Calculations on the reaction H* + H* → H2(g) (recombinative desorption) at neighbouring atoms of two dimers in one row (Ge-H and Ge-H) on otherwise uncovered Si0.5Ge0.5(001)-2×1, commensurate with the silicon lattice at −2.0% strain (2.36 nm² surface cell) with transition-state theory on RPBE//r2SCAN+rVV10 (remark: r2SCAN+rVV10 missed its lab check on barriers; a state with two lone dangling bonds may have a lower, spin-polarized form; one random arrangement of the alloy) yield a log10 k (k in s⁻¹) at 400 °C of 4.8, a log10 k (k in s⁻¹) at 600 °C of 6.7, a log10 k (k in s⁻¹) at 800 °C of 8.0 and a log10 k (k in s⁻¹) at 1000 °C of 8.8.

With transition-state theory on rev-vdW-DF2//r2SCAN+rVV10, we obtain for the ligand transfer O* + SiF4 → O-SiF3* + F*, which hands F to a top Al atom (originally bonded to 3 O) on pristine α-Al2O3(0001) (1.37 nm² surface cell) (remark: not checked against measurements; the saddle may be that of another motion) a log10 of the first-order rate constant in s⁻¹ for reaction of the adsorbed reactant at 150 °C of 8.6, a log10 of the first-order rate constant in s⁻¹ for reaction of the adsorbed reactant at 250 °C of 9.4 and a log10 of the first-order rate constant in s⁻¹ for reaction of the adsorbed reactant at 350 °C of 10.0.

With transition-state theory on r2SCAN+rVV10, we obtain for the reaction H* + H* → H2(g) (recombinative desorption) at the two atoms of one dimer (Si-H and Si-H) on H-terminated Si(001)-(2×1) with one subsurface P atom directly below the reaction site (2.36 nm² surface cell) (remark: this method missed its lab check on barriers) a log10 k (k in s⁻¹) at 400 °C of -2.4, a log10 k (k in s⁻¹) at 600 °C of 1.4, a log10 k (k in s⁻¹) at 800 °C of 3.8 and a log10 k (k in s⁻¹) at 1000 °C of 5.4.

Calculations on the etch step (*O)3Si(CH3) + HF(g) + HF(g) → (*O)3SiF + CH4(g) + HF(g) (HF replacing CH3, with a second HF as the proton's relay) on amorphous SiO2 surface bearing 4.1 Si-CH3 groups per square nanometer (initial d(Si-O) = 1.62, 1.64, 1.67 Å and d(Si-C) = 1.85 Å at the reacting Si, 1.85 Å bond broken, cell area 1.45 nm²) with transition-state theory on HSE06-D3(BJ)//r2SCAN+rVV10 with a CCSD(T) cluster correction (remark: r2SCAN+rVV10 missed its lab check on barriers; may include the release of crowding strain; one patch of a glass that a learned potential made; one site of one small amorphous model) yield a base-10 logarithm of the first-order rate constant in s⁻¹ for reaction of the adsorbed reactant at 25 °C of -31.7, a base-10 logarithm of the first-order rate constant in s⁻¹ for reaction of the adsorbed reactant at 250 °C of -13.4 and a base-10 logarithm of the first-order rate constant in s⁻¹ for reaction of the adsorbed reactant at 600 °C of -3.7.

Calculations on the etch step (*Si)SiF3 + *Ge-F → *Si + *Ge + SiF4(g) (SiF4 leaving, with a neighbour's F; once the site has reacted with 2 F2; Ge in place of one of the site's Si neighbours) on Si(100)-(2×1), with one F on each dimer atom (1.18 nm² cell) with transition-state theory on RPBE//r2SCAN+rVV10 (remark: r2SCAN+rVV10 missed its lab check on barriers) yield a log10 k for crossing the barrier at 25 °C (k in s⁻¹) of 4.8, a log10 k for crossing the barrier at 250 °C (k in s⁻¹) of 8.4 and a log10 k for crossing the barrier at 600 °C (k in s⁻¹) of 10.3.

Calculations on the reaction Ru(dmbd)(CO)3 → Ru(dmbd)(CO)2* + CO* (dissociative adsorption; dmbd = 2,3-dimethylbutadiene) on W(110) surface, no adsorbates or surface termination groups (1.13 nm² surface cell) with transition-state theory on rev-vdW-DF2//r2SCAN+rVV10 (remark: r2SCAN+rVV10 missed its lab check on barriers) yield a log₁₀ of the first-order rate constant for reaction from the adsorbed state, in s⁻¹, at 100 °C of 3.5, a log₁₀ of the first-order rate constant for reaction from the adsorbed state, in s⁻¹, at 200 °C of 5.5, a log₁₀ of the first-order rate constant for reaction from the adsorbed state, in s⁻¹, at 300 °C of 6.8 and a log₁₀ of the first-order rate constant for reaction from the adsorbed state, in s⁻¹, at 400 °C of 7.7.

Calculations on the reaction C (adatom) + Si (top layer) → C (top layer) + Si (adatom) (an adatom's exchange into the top layer) on clean Si(001)-(2×1) under −3.0% biaxial strain (2.22 nm² surface cell) with transition-state theory on rev-vdW-DF2//r2SCAN+rVV10 (remark: not checked against measurements) yield a log10 k (k in s⁻¹) at 400 °C of 5.8, a log10 k (k in s⁻¹) at 600 °C of 7.5, a log10 k (k in s⁻¹) at 800 °C of 8.5 and a log10 k (k in s⁻¹) at 1000 °C of 9.3.

With transition-state theory on HSE06-D3(BJ)//r2SCAN+rVV10, we obtain for the reaction MoO2Cl2 → MoO2Cl* + Cl* (dissociative adsorption) on adsorbate-free InP(110) (1.47 nm² surface cell) (remark: r2SCAN+rVV10 missed its lab check on barriers) a log₁₀ of the first-order rate constant for reaction from the adsorbed state, in s⁻¹, at 100 °C of 11.7, a log₁₀ of the first-order rate constant for reaction from the adsorbed state, in s⁻¹, at 200 °C of 11.8, a log₁₀ of the first-order rate constant for reaction from the adsorbed state, in s⁻¹, at 300 °C of 11.9 and a log₁₀ of the first-order rate constant for reaction from the adsorbed state, in s⁻¹, at 400 °C of 12.0.

Calculations on the reaction As (second layer) + Si (top layer) → As (top layer) + Si (second layer) (direct exchange between the top two layers; the two bonded atoms swap places directly, with no adatom or vacancy to help) on clean Si(001)-(2×1) under +3.0% biaxial strain (2.51 nm² surface cell) with transition-state theory on HSE06-D3(BJ)//r2SCAN+rVV10 (remark: not checked against measurements; a bare dimer is flat rather than buckled in some state; a higher saddle may lie on the way; a structure isn't fully relaxed; its electronic state is in doubt; on this stretched face a flat dimer may be lower) yield a log10 k (k in s⁻¹) at 400 °C of 2.3, a log10 k (k in s⁻¹) at 600 °C of 4.8, a log10 k (k in s⁻¹) at 800 °C of 6.3 and a log10 k (k in s⁻¹) at 1000 °C of 7.4.

With transition-state theory on HSE06-D3(BJ)//r2SCAN+rVV10, we obtain for the etch step (*N)2(*NH)Si(CH3) + HF(g) + H2O(g) → (*N)2(*NH)SiF + CH4(g) + H2O(g) (HF replacing CH3, with H2O as the proton's relay) on β-Si3N4(0001) with a mixed termination of 6.0 NH2 nm⁻² and 6.0 NH nm⁻² (1.50 nm² surface cell) (remark: r2SCAN+rVV10 missed its lab check on barriers) a base-10 logarithm of the first-order rate constant in s⁻¹ for reaction of the adsorbed reactant at 25 °C of -21.1, a base-10 logarithm of the first-order rate constant in s⁻¹ for reaction of the adsorbed reactant at 250 °C of -6.8 and a base-10 logarithm of the first-order rate constant in s⁻¹ for reaction of the adsorbed reactant at 600 °C of 0.9.

Calculations on the reaction BH3(g) → BH2* + H* (dissociative adsorption) at the two atoms of one dimer (bare Ge and bare Ge) on clean Ge(001)-2×1, strained by +1.5% in its plane (2.64 nm² cell) with transition-state theory on r2SCAN+rVV10 (remark: this method missed its lab check on barriers) yield a log₁₀ of the first-order rate constant for reaction from the adsorbed state, in s⁻¹, at 300 °C of 12.0 and a log₁₀ of the first-order rate constant for reaction from the adsorbed state, in s⁻¹, at 400 °C of 12.2.